DFT results

## ordered Hf0.5Ti0.5Ag [No. 25], (3,3) superlattice
r2SCAN results
average distance from Hf to its 12 nearest neighbors: 3.050 Å